Q: What does PBEsol give for Mn occupying a Cu site at the coincidence-site-lattice Σ5 (310)[001] symmetric tilt boundary in θ-CuAl2 (one solute per 0.91 nm² of boundary area) (remark: not checked against measurements)?
A: The solute binding energy at the most stable site relative to a substitutional site in bulk CuAl2, negative if bound is 0.02 eV.

Q: What does PBEsol give for S substituting for Cu at the metastable form of the coincidence interface of Al-terminated θ-CuAl2(001) with N-terminated WC-type TaN(0001) (one solute atom per 1.08 nm², matched at 3:15 surface cells, rotated by 15°, TaN strained by 0.1% and -3.7%) (remark: not checked against measurements; an idealized interface, with no sites tried inside the TaN; the clean interface may be only metastable; a lower structure may exist; the solute relaxes over 1 Å off that site)?
A: The solute binding energy at the most stable site relative to a substitutional site in bulk CuAl2, negative if bound is -1.86 eV.

Task: estimate the r2SCAN result for S substituting for Al at the coincidence interface of Al-terminated θ-CuAl2(001) with O-terminated α-quartz SiO2(0001) (substituting for Al 1.1 Å from the interface plane, one solute atom per 1.08 nm², matched at 3:5 surface cells, rotated by 15°, SiO2 strained by 3.5% and -0.4%) (remark: not checked against measurements; an idealized interface, with no sites tried inside the SiO2; the partner has distorted).
Answer: solute segregation energy, referenced to a substitutional site in bulk CuAl2 (negative values favour segregation) -1.65 eV